DFT results

compound; space group; case; functional; mean separation of the defect's carbon atom from 2 neighbouring oxygen atoms [Å]
monoclinic HfO2; P2_1/c; carbon at an interstitial site, charge +2, C1 symmetry; PBEsol at r2SCAN's lattice; 1.325